Computed values

At the harmonic transition-state theory on rev-vdW-DF2 level, the reaction Ni(CO)4* → Ni(CO)3* + CO* on Si-terminated NiSi2(111) precovered with 2.6 N(CH3)2 per nm² (1.15 nm² cell) (remark: this method missed its lab check on clean surfaces' barriers; may be too fast, as any rise to the separated fragments isn't counted) shows a log10 of the reactive sticking probability at 300 °C, assuming no blocking by the layer of -9.0.
According to LAK on r2SCAN geometries, an In atom (bonded to 6 O; 3.87 Å from the defect) at an O vacancy holding two H (charge 0; as two H on metals; the missing O was bonded to 3 In and 1 Ga; nearest metals Ga at 2.1 Å, In at 2.2 Å, In at 2.2 Å, In at 2.3 Å and In at 3.6 Å) in non-crystalline In-Ga oxide of metal composition In:Ga = 3:1 (remark: such values missed their lab check, which had only other elements; a learned potential made the glass) has a ¹¹⁵In C_Q of 89 MHz.